Calculated properties

thermal ALD of NiAl on Al-terminated NiAl(100) from Ni(Me-amd)2, then Al(C2H5)3, doses: 10 Pa for 2 s then 100 Pa for 10 s, with 5 s purges, Me-amd: N,N'-dimethylacetamidinate by a mean-field microkinetic model on r2SCAN+rVV10//rev-vdW-DF2 (worse than guessing on published processes) (remark: this model missed its lab check; growth from the precursor alone may be false; the precursor already loosens a ligand as it lands; the model has no sink for the precursor's carbon, so any that stays limits growth; no growth of NiAl, with solid C favoured; that may be false, as this functional puts deposition too far uphill; the co-reactant alone keeps depositing its own metal; not yet steady; a gap in growth may be false, as a full layer can jam in the model) → net Al growth per cycle (300 °C) 0.059 atoms/nm², net Ni growth per cycle (300 °C) 0.037 atoms/nm²
thermal ALD of RuAl on Al-terminated RuAl(100) from RuCp2, then Al(CH3)2Cl, then H2, doses: 10 Pa for 2 s then 100 Pa for 10 s then 100 Pa for 10 s, with 5 s purges by a mean-field microkinetic model on rev-vdW-DF2 (worse than guessing on published processes) (remark: this model missed its lab check; the model has no sink for the precursor's carbon, so any that stays limits growth; no growth of RuAl, with solid C favoured; that may be false, as this functional puts deposition too far uphill; not yet steady) → net Al growth per cycle (300 °C) 0.039 atoms/nm², net Ru growth per cycle (300 °C) 0.013 atoms/nm²